Simulation summary

BH2N(C(CH3)(NCH3))(CH3)(ads) on Ni(111) by detailed balance with unit sticking on optB88-vdW//rev-vdW-DF2 (remark: the same calculation in rev-vdW-DF2 missed its lab check on binding energies; a lower, chelated state may have been missed) -> log10 of the rate constant for desorption in s⁻¹ at 300 °C -0.4, log10 of the rate constant for desorption in s⁻¹ at 400 °C 2.5
ring species CH(SiCl3)CHCHCHCH adsorbed on HfSi(210) with Si as the outermost layer (b axis shortest, a axis longest) by detailed balance with unit sticking on r²SCAN+rVV10//rev-vdW-DF2 (remark: the same calculation in rev-vdW-DF2 missed its lab check on binding energies) -> log10 of the rate constant for desorption in s⁻¹ at 200 °C 5.3, log10 of the rate constant for desorption in s⁻¹ at 300 °C 7.4, log10 of the rate constant for desorption in s⁻¹ at 400 °C 8.8
Ru(dmbd)(CO)3 adsorbed on Ru(10-15), dmbd: 2,3-dimethylbutadiene by detailed balance with unit sticking on r²SCAN+rVV10//rev-vdW-DF2 (remark: the same calculation in rev-vdW-DF2 missed its lab check on binding energies) -> log10 of the rate constant for desorption in s⁻¹ at 200 °C -40.0, log10 of the rate constant for desorption in s⁻¹ at 300 °C -29.6, log10 of the rate constant for desorption in s⁻¹ at 400 °C -22.3
CH3CHO/Pt(111) adsorption system by detailed balance with unit sticking on r²SCAN+rVV10//rev-vdW-DF2 (remark: the same calculation in rev-vdW-DF2 missed its lab check on binding energies) -> log10 of the rate constant for desorption in s⁻¹ at 200 °C 8.9, log10 of the rate constant for desorption in s⁻¹ at 300 °C 10.4, log10 of the rate constant for desorption in s⁻¹ at 400 °C 11.5
CF4 adsorbed on Ir(100) by detailed balance with unit sticking on r²SCAN+rVV10//rev-vdW-DF2 (remark: the same calculation in rev-vdW-DF2 missed its lab check on binding energies) -> log10 of the rate constant for desorption in s⁻¹ at 200 °C 12.5, log10 of the rate constant for desorption in s⁻¹ at 300 °C 12.7, log10 of the rate constant for desorption in s⁻¹ at 400 °C 12.9
cyclo[CH2CH2CH2CH2CH2CH2CHCH] adsorbate on the Al/Cu-terminated (001) surface of CuAl in its η2 phase (axis setting b < c < a) by detailed balance with unit sticking on r²SCAN+rVV10//rev-vdW-DF2 (remark: the same calculation in rev-vdW-DF2 missed its lab check on binding energies) -> log10 of the rate constant for desorption in s⁻¹ at 200 °C 4.0, log10 of the rate constant for desorption in s⁻¹ at 300 °C 6.5, log10 of the rate constant for desorption in s⁻¹ at 400 °C 8.2
SiCl2 adsorbed on Mo/Si-terminated tetragonal MoSi2(110) by detailed balance with unit sticking on optB88-vdW//rev-vdW-DF2 (remark: the same calculation in rev-vdW-DF2 missed its lab check on binding energies) -> log10 of the rate constant for desorption in s⁻¹ at 200 °C -8.2, log10 of the rate constant for desorption in s⁻¹ at 300 °C -3.8, log10 of the rate constant for desorption in s⁻¹ at 400 °C -0.8
CH3CH2CH3 adsorbed on Al/Cu-terminated θ-CuAl2(101) by detailed balance with unit sticking on optB88-vdW//rev-vdW-DF2 (remark: the same calculation in rev-vdW-DF2 missed its lab check on binding energies) -> log10 of the rate constant for desorption in s⁻¹ at 200 °C 11.7, log10 of the rate constant for desorption in s⁻¹ at 300 °C 12.1, log10 of the rate constant for desorption in s⁻¹ at 400 °C 12.4